First-principles data

LuNbCo4 [F-43m, No. 216] / WC (remark: doubtful: it includes the strain energy of another functional's geometry) / formation energy from the elements: -0.20 eV per atom
ZnIn3AsSe4 [P1, No. 1], P1 ordering, 39% unlike pairs / LAK (remark: doubtful: it includes the strain energy of another functional's geometry) / formation energy from the elements: -0.71 eV per atom
Pd8Ag3 [C2/m, No. 12] / SevenNet-0 (machine-learned potential) / formation energy from the elements: -0.01 eV per atom
Ni4ZnGaN2 [P-6m2, No. 187] / MS0 (remark: doubtful: it includes the strain energy of another functional's geometry) / formation energy from the elements: 0.17 eV per atom
WIr2Co [Ama2] / DFT-LDA (remark: doubtful: it includes the strain energy of another functional's geometry) / formation energy from the elements: -0.26 eV per atom
In2Ge [Fm-3m, No. 225] / DFT (PBEsol) / formation energy from the elements: 0.11 eV per atom
SrPbHgO2Cl2 [Cm, No. 8] / WC / formation energy from the elements: -1.71 eV per atom
ZrPd5Ga [P4/mmm, No. 123] / MACE-MPA-0 (machine-learned potential) / formation energy from the elements: -0.70 eV per atom
Pt7Co [Fm-3m, No. 225] / mBEEF (remark: doubtful: it includes the strain energy of another functional's geometry) / formation energy from the elements: -0.06 eV per atom
NbPt2SSe5 [P3m1] / mBEEF (remark: doubtful: it includes the strain energy of another functional's geometry) / formation energy from the elements: -0.50 eV per atom
HgSnSe [R3m] / r2SCAN meta-GGA / formation energy from the elements: -0.17 eV per atom
AgCu7 [P2/m, No. 10] / vdW-DF-C09 (remark: doubtful: it includes the strain energy of another functional's geometry) / formation energy from the elements: 0.07 eV per atom